DFT results

W-for-Ga substitution with extra H near the interface of a-SiO2 capping a-InGaZnO4 (model 2) (2.5 Å into the a-InGaZnO4 from interface 1) was studied in r²SCAN (remark: one site in one model; the passivant doesn't stay bonded at the defect; its depth differs with its charge; this method missed its lab check), where its O-H bond length, charge state +4 equals 1.001 angstrom, its harmonic O–H stretching wavenumber in charge state +4 equals 3019 cm⁻¹, its anharmonic O–H stretch-mode frequency at charge state +4 equals 2629 cm⁻¹, its harmonic vibrational frequency of the O-D stretch, charge +4 equals 2197 cm⁻¹ and its anharmonic O-D LVM wavenumber, q = +4 equals 1995 cm⁻¹.